ZnAl2O4 spinel (space group Fd-3m), Sc substituting for Zn, 1 in 8
functional: DFT-PBEsol
substitution energy: -1.3 eV

monoclinic Mo4SSe4Te3 (space group Cm), neutral selenium vacancy (VSe) (site 2 of 4), 24-atom cell, from the pure elements
functional: rVV10
energy of formation: 3.1 eV

tetragonal Nb7V (space group I4/mmm), neutral vanadium vacancy (Vac_V), 32-atom cell
functional: HSEsol
DOS near EF (about ±0.4 eV): 1.167 states/eV per atom

TaSe3 (space group P21/m), Pt substituting for Ta (site 2 of 2), 1 in 8
functional: rev-vdW-DF2
remark: doubtful: it includes the strain energy of another functional's geometry
substitution energy: 3.1 eV

rhombohedral Al4Ti3C6 (space group R-3m), oxygen dopant on a carbon site (OC) (next to 3 Al and 3 Ti), 4.17% O
functional: DFT-r2SCAN
unit-cell edge length a: 3.213 Å
unit-cell parameter c: 47.12 Å
mean dopant-site bond length (CN = 6): 2.273 Å
relative change in volume per atom: 0.030 %

Sn2MnTe4 (space group C2/m), (100) surface, 13.5 Å film
functional: DFT-r2SCAN
magnetization M: 0.6 μ_B/atom

rhombohedral LiGaMn2O6 (space group R3), neutral oxygen vacancy (VO) (site 1 of 2), 40-atom cell, from the pure elements
functional: DFT-PBEsol
energy of formation: 3.9 eV

(010)-oriented monoclinic Ge2Bi2Se5 surface (space group Cm), 5.7 Å film
functional: DFT-HSE06
IP: 5.0 eV

Sr3Au4Cu2 (space group C2/m), Zn substituting for Cu, 1 in 6
functional: PET-OMat-S (machine-learned potential)
substitution energy: -0.4 eV

orthorhombic TiCo3Al2 (space group Cmmm)
functional: PET-OMat-S (machine-learned potential)
Voigt–Reuss–Hill shear modulus: 73.44 GPa
Young's modulus (Voigt–Reuss–Hill average): 193.1 GPa
ν (Hill average): 0.315
aggregate compressional wave velocity VP: 6.535 km/s
transverse sound velocity vt of the polycrystalline aggregate: 3.397 km/s
Debye temperature from elastic constants: 492.8 K

Ti2RuSi2, (100) thin film, about 9 Å thick (on the ordered crystal's own axes)
functional: DFT-HSE06
calculated energy gap: 0.0 eV

Fe3B4 (space group Immm), (010) surface, 4.4 Å film
functional: DFT-r2SCAN
remark: doubtful: it includes the strain energy of another functional's geometry
γ_surf: 2.7 J m-2

Hf3Zr4TiN8 (space group Cm), neutral N interstitial, 48-atom cell, from the pure elements
functional: DFT-HSE06
remark: doubtful: it includes the strain energy of another functional's geometry
energy of formation: 2.6 eV

L12 Pd3Sn, calcium dopant on a tin site (CaSn), 1 in 8
functional: DFT-r2SCAN
unit-cell edge length a: 4.019 Å
mean dopant-site bond length (CN = 12): 2.898 Å
relative change in volume per atom: 0.829 %

monoclinic Sc4FeTe (space group C2/c)
functional: SevenNet-l3i5 (machine-learned potential)
remark: without LO-TO splitting
highest optical phonon frequency at Γ: 265 cm^-1

orthorhombic Nb3V2W3 (space group Cmmm)
functional: rMS-RPBEl
calculated energy gap: 0.0 eV